Computed values

Compound	Symmetry	System	Theory	Remark	Substitution energy [eV]
Cl₆Cs₂LiTl	#225	lead dopant on a lithium site, 1 out of 4	SCAN	doubtful: it includes the strain energy of another functional's geometry	2.03
Al₃CuHf₃Ir₂	#157	indium dopant on an iridium site, 1 out of 6	PET-MAD-S 1.6 (machine-learned potential)	-	2.61
NiAs-type MgTe	P63/mmc	V substituting for Mg, 1 in 36	N12	doubtful: it includes the strain energy of another functional's geometry	1.48
AgNCO	R-3	S substituting for O, 1 in 6	HSE06	-	0.71
LaNi₄Sn₂Y	#187	iron dopant on a nickel site (next to 1 La, 4 Ni, 3 Sn and 3 Y), 1 out of 16	PBEsol	-	1.10
Ga₄GeSb₂Se	#121	sulfur dopant on an antimony site, 1 out of 10	SCAN+rVV10	doubtful: it includes the strain energy of another functional's geometry	-0.71
double perovskite Ba₂O₆SbY	#225	indium dopant on an yttrium site, 1 out of 4	PBEsol	-	5.44
AsSn₄Te₇	#164	bromine dopant on a tellurium site (site 4 of 4), 1 out of 21	rVV10	-	-1.18
Al₂NiPt₃	#12	iridium dopant on a platinum site (next to 6 Al, 2 Ni and 4 Pt), 1 out of 18	r2SCAN+SOC	doubtful: it includes the strain energy of another functional's geometry	0.45
wurtzite BP	P63mc	Cr substituting for B, 1 in 36	HSE06	doubtful: it includes the strain energy of another functional's geometry	4.25
silica	#122	lead dopant on a silicon site, 1 out of 16	SevenNet-0 (machine-learned potential)	-	7.46
W6IrAl	Pm-3	Sn substituting for Al, 1 in 4	PBEsol	-	1.36
F₇K₂Mn₂Rb	#139	iron dopant on a manganese site, 1 out of 4	HSE06	not the ground state	0.92
AsHf₄Ir	#124	phosphorus dopant on an arsenic site, 1 out of 4	r2SCAN	-	-0.41
Hf₂PdSb₃	#115	gold dopant on a palladium site, 1 out of 4	r2SCAN	-	0.31
Y2PtSi3	P6/mmm	Ti substituting for Y (next to 12 Si), 1 in 8	BEEF-vdW	doubtful	2.08